Computed values

Within DFT (r2SCAN), Ti₂Ni₃Rh₃ (Pmmm) (remark: metallic, and in good metals electrons carry most of the heat) is found to have a Pugh ratio (K/G) of 1.96, a longitudinal speed of sound of 6.32 km s⁻¹, a sound velocity v_T (shear mode) of 3.48 km s⁻¹, a mean acoustic wave velocity of 3.88 km s⁻¹, a Θ_D of 494 K and a κ_L,min of 1.4 W/(m K).

Within DFT (r2SCAN), ZrCrAl₅ (P4/mmm) is found to have a theoretical energy gap of 0.00 eV.

Within r2SCAN+rVV10, BaMn₄Sb₁₂ (Im-3) is found to have a largest sphere-integrated spin magnetic moment of 3.59 μB and an energy of the lowest competing magnetic order relative to the lowest altermagnetic order of -40 meV per magnetic atom.

Within r2SCAN shifted to the HSE06 gap+SOC, Sr₂SnBiP (P2₁/m) is found to have a refractive index extrapolated to infinite wavelength of 3.48, an electronic contribution to the dielectric constant of 12.1, a real refractive index (589 nm) of 3.80, a birefringence in the long-wavelength limit of 0.923, a Δn at 589 nm of 1.010 and an optical absorption edge at 1 μm⁻¹ (direct transitions only) of 0.83 eV.